DFT results

According to DFT-r2SCAN, CdZnS₂ (cadmium zinc sulfide) in Cm, #8 has a hole polaron mass of 0.85 m_e. At the DFT-r2SCAN level, Cu₂GaBS₄ in I4̄, #82 shows a hole polaron mass of 1.3 m_e. According to DFT-r2SCAN, SnGeSi2 in I-42d has a hole polaron mass of 0.27 m_e. According to r²SCAN+rVV10 and r²SCAN, Ga₃AsTe₂Se in Cm, #8 has a hole polaron mass of 0.44 m_e.